[DFT (r2SCAN)] amorphous phase of InGaZnO₄ (3 K/ps quench), O atom (bonded to 2 In and 2 Ga; 2.75 Å from the defect) at an O vacancy holding one H (charge +1; as H on metal; the missing O was bonded to 3 In and 1 Zn; nearest metals Zn at 2.0 Å, In at 2.0 Å, In at 2.7 Å, In at 3.1 Å and Ga at 3.3 Å) (remark: not checked against measurements; a learned potential made the glass; without the cell's charged background, about 0.2 eV higher per unit of positive charge; with the core hole its sign may differ): initial-state O 1s binding energy relative to the average for oxygen in the defect-free film = -0.17 eV, initial-state O 1s core-level binding energy shift relative to the same atom in the defect-free structure = 0.03 eV
[DFT (r2SCAN)] amorphous indium gallium zinc oxide with an atomic ratio of In:Ga:Zn = 1:1:2, O atom (bonded to 1 In, 2 Ga and 1 Zn; to 1 In and 2 Ga without the defect; 3.40 Å from the defect) at an O vacancy holding one H (charge -1; as H on metal; the missing O was bonded to 1 In, 1 Ga and 2 Zn; nearest metals Zn at 2.1 Å, In at 2.3 Å, Zn at 2.3 Å, Ga at 2.5 Å and Ga at 3.4 Å) (remark: not checked against measurements; a learned potential made the glass; metals trap two of the electrons, and in HSE06 such forms are almost never as stable as charge +1; includes a lasting rearrangement of the glass; without the cell's charged background, about 0.2 eV higher per unit of positive charge; with the core hole its sign may differ): initial-state O 1s binding energy relative to the average for oxygen in the defect-free film = 1.19 eV, initial-state O 1s core-level binding energy shift relative to the same atom in the defect-free structure = 0.42 eV
[DFT (r2SCAN)] amorphous indium gallium zinc oxide with an atomic ratio of In:Ga:Zn = 2:1:1, O atom (bonded to 2 In and 1 Ga; to 2 In, 1 Ga and 1 Zn without the defect; 2.41 Å from the defect) at an O vacancy (charge +2; the missing O was bonded to 1 In, 2 Ga and 1 Zn; nearest metals Ga at 2.1 Å, Ga at 2.2 Å, In at 2.7 Å, Ga at 3.0 Å and Zn at 3.1 Å) (remark: not checked against measurements; a learned potential made the glass; includes a lasting rearrangement of the glass; without the cell's charged background, about 0.2 eV higher per unit of positive charge; with the core hole its sign may differ): initial-state O 1s binding energy relative to the average for oxygen in the defect-free film = 0.10 eV, initial-state O 1s core-level binding energy shift relative to the same atom in the defect-free structure = -0.10 eV
[DFT (r2SCAN)] Ga-Zn-O in the amorphous phase (Ga:Zn at. ratio 1:1), O atom (bonded to 2 Ga and 1 Zn; 3.18 Å from the defect) at an O vacancy (charge +2; the missing O was bonded to 1 Ga and 3 Zn; nearest metals Zn at 2.0 Å, Zn at 2.3 Å, Zn at 2.5 Å, Ga at 3.2 Å and Ga at 3.2 Å) (remark: not checked against measurements; a learned potential made the glass; includes a lasting rearrangement of the glass; without the cell's charged background, about 0.2 eV higher per unit of positive charge; with the core hole its sign may differ): initial-state O 1s binding energy relative to the average for oxygen in the defect-free film = 0.51 eV, initial-state O 1s core-level binding energy shift relative to the same atom in the defect-free structure = 0.20 eV
[DFT (r2SCAN)] In-Zn-O in the amorphous phase (In:Zn at. ratio 1:1), O atom (bonded to 2 In and 2 Zn; 2.56 Å from the defect) at an O vacancy holding two H (charge +2; as one H on metal and a hydroxyl; the missing O was bonded to 4 In; nearest metals In at 1.9 Å, In at 2.2 Å, In at 2.3 Å, In at 2.3 Å and Zn at 3.5 Å) (remark: not checked against measurements; a learned potential made the glass; without the cell's charged background, about 0.2 eV higher per unit of positive charge; with the core hole its sign may differ): initial-state O 1s binding energy relative to the average for oxygen in the defect-free film = 0.43 eV, initial-state O 1s core-level binding energy shift relative to the same atom in the defect-free structure = 0.30 eV
[DFT (r2SCAN)] amorphous In-Ga-Zn oxide (In:Ga:Zn = 2:2:1), O atom (neighbours Zn at 1.89 Å (which has 4 O), In at 2.05 Å (5 O), In at 2.07 Å (6 O)), defect-free, quenched sample 2 (remark: not checked against measurements; a learned potential made the glass): initial-state O 1s binding energy relative to the average for oxygen in the defect-free film = -0.71 eV
[DFT (r2SCAN)] Ga-Zn-O in the amorphous phase (Ga:Zn at. ratio 1:2), O atom (bonded to 3 Ga; 3.01 Å from the defect) at interstitial H (charge +1; as a hydroxyl; nearest metals Zn at 2.5 Å, Zn at 2.5 Å, Zn at 2.5 Å, Zn at 2.9 Å and Ga at 2.9 Å) (remark: not checked against measurements; a learned potential made the glass; without the cell's charged background, about 0.2 eV higher per unit of positive charge; with the core hole its sign may differ): initial-state O 1s binding energy relative to the average for oxygen in the defect-free film = 0.45 eV, initial-state O 1s core-level binding energy shift relative to the same atom in the defect-free structure = 0.02 eV